Cu2ZnSnS4 in P-42c, No. 112; mBEEF (remark: doubtful: it includes the strain energy of another functional's geometry); ΔE relative to I-4: 1.88 meV atom⁻¹
AlAsO4 in Cmmm, No. 65; RPA@r2SCAN; ΔE relative to I-4: -20.63 meV atom⁻¹